First-principles data

crystal  space group  case  method  formation enthalpy [eV]
silver gallium oxide Ag$_{2}$GaO$_{3}$  P6$_{3}$/mcm  neutral vacancy on the O sublattice (V$_{\mathrm{O}}$), oxygen-rich environment  r²SCAN  1.87
intermetallic Li$_{2}$Fe$_{3}$Ir$_{8}$Al$_{3}$  Pm$\bar{3}$m  neutral vacancy on the Fe sublattice (V$_{\mathrm{Fe}}$), iron-rich environment  r²SCAN  3.07
Cs$_{10}$Ag$_{5}$MnTa$_{4}$Te$_{20}$  Fdd2  neutral vacancy on the Ag sublattice (V$_{\mathrm{Ag}}$), silver-rich environment  r2SCAN+rVV10  0.88
K$_{2}$BeSiH$_{6}$  P3m1  neutral vacancy on the Si sublattice (V$_{\mathrm{Si}}$), silicon-rich environment  r²SCAN  1.34
Hf2Ni3Pd3  P63/mmc  neutral Ni vacancy, Ni-rich  r²SCAN  1.76
titanium vanadium oxide Ti$_{3}$VO$_{6}$  R$\bar{3}$  neutral vacancy on the O sublattice (v$_{\mathrm{O}}$), oxygen-rich environment  r²SCAN  6.19
rhodium technetium oxide RhTc$_{2}$O$_{6}$  P4$_{2}$/mnm  neutral vacancy on the O sublattice (V$_{\mathrm{O}}$), oxygen-rich environment  r²SCAN  3.98
sodium copper phosphide Na$_{2}$CuP  Cmcm  neutral vacancy on the Cu sublattice (V$_{\mathrm{Cu}}$), copper-rich environment  r²SCAN  1.50
Ti2Cr2C3  C2/m  neutral C vacancy, C-rich  r²SCAN  1.61
magnesium beryllium nitride MgBe$_{2}$N$_{2}$  P$\bar{3}$m1  neutral vacancy on the N sublattice (V$_{\mathrm{N}}$), nitrogen-rich environment  r²SCAN  6.57
Cs$_{4}$BeGa$_{3}$Ti$_{3}$O$_{12}$(AsO$_{4}$)  P1  neutral vacancy on the O sublattice (V$_{\mathrm{O}}$), oxygen-rich environment  HSE06  1.34
Ca2Ge7O16  P-4b2  neutral Ge vacancy, Ge-rich  r²SCAN  7.80
sodium scandium zirconium nitride NaScZr$_{2}$N$_{4}$  R$\bar{3}$m  neutral vacancy on the N sublattice (V$_{\mathrm{N}}$), nitrogen-rich environment  r²SCAN  3.72
La$_{2}$Pt$_{2}$SiAs  Imm2  neutral vacancy on the La sublattice (V$_{\mathrm{La}}$), lanthanum-rich environment  r²SCAN  4.39
KBa$_{7}$Hf$_{4}$Ta$_{4}$O$_{24}$  P$\bar{4}$3m  neutral vacancy on the O sublattice (V$_{\mathrm{O}}$), oxygen-rich environment  r²SCAN  7.09
tantalum zinc nitride Ta$_{3}$ZnN  Cmcm  neutral vacancy on the N sublattice (V$_{\mathrm{N}}$), nitrogen-rich environment  r²SCAN  3.33
CaIr2B2  Fddd  neutral Ca vacancy, Ca-rich  r2SCAN+rVV10  3.78
CsAsO$_{3}$  Pbcm  neutral vacancy on the O sublattice (V$_{\mathrm{O}}$), oxygen-rich environment  r2SCAN+rVV10  1.70
intermetallic Ti$_{2}$Ni$_{3}$Pd$_{3}$  P6$_{3}$/mmc  neutral vacancy on the Ni sublattice (V$_{\mathrm{Ni}}$), nickel-rich environment  r²SCAN  1.86
La$_{2}$Cu$_{6}$Ti$_{7}$TaO$_{24}$  R$\bar{3}$  neutral vacancy on the O sublattice (V$_{\mathrm{O}}$), oxygen-rich environment  r²SCAN  4.19
intermetallic WNiPd  Pmmn  neutral vacancy on the Ni sublattice (V$_{\mathrm{Ni}}$), nickel-rich environment  r²SCAN  2.35
Ba$_{4}$Sr$_{12}$LaAsS$_{16}$  P$\bar{1}$  neutral vacancy on the S sublattice (V$_{\mathrm{S}}$), sulfur-rich environment  r2SCAN+rVV10  5.30
K12Cd5BeTe11  P1  neutral Cd vacancy, Cd-rich  r2SCAN+rVV10  -0.19
praseodymium thorium nitride Pr$_{5}$Th$_{3}$N$_{8}$  R$\bar{3}$m  neutral vacancy on the N sublattice (V$_{\mathrm{N}}$), nitrogen-rich environment  r²SCAN  3.91
cobalt gallium oxide Co$_{2}$GaO$_{6}$  P4$_{2}$/mnm  neutral vacancy on the O sublattice (V$_{\mathrm{O}}$), oxygen-rich environment  r²SCAN  0.90
Li$_{8}$Sr$_{8}$Mg$_{2}$Ga$_{8}$Al$_{13}$SiN$_{31}$  P1  neutral vacancy on the Ga sublattice (V$_{\mathrm{Ga}}$), gallium-rich environment  r²SCAN  2.46
intermetallic Sm$_{4}$RhSn$_{4}$  C2/m  neutral vacancy on the Sn sublattice (V$_{\mathrm{Sn}}$), tin-rich environment  r²SCAN  2.42
Bi2HfO4S  P4/mmm  neutral Bi vacancy, Bi-rich  r²SCAN  3.23
bismuth ruthenium oxide BiRu$_{2}$O$_{6}$  P$\bar{3}$1m  neutral vacancy on the O sublattice (V$_{\mathrm{O}}$), oxygen-rich environment  r²SCAN  3.04
scheelite-type barium molybdate(VI)  -  neutral vacancy on the O sublattice (V$_{\mathrm{O}}$), oxygen-rich environment  r²SCAN  5.26
La$_{4}$Zn$_{2}$TaVO$_{12}$  P$\bar{1}$  neutral vacancy on the Zn sublattice (v$_{\mathrm{Zn}}$), zinc-rich environment  r²SCAN  0.77
CuNi$_{14}$CoTh$_{16}$N$_{32}$  Cm  neutral vacancy on the N sublattice (V$_{\mathrm{N}}$), nitrogen-rich environment  r²SCAN  0.23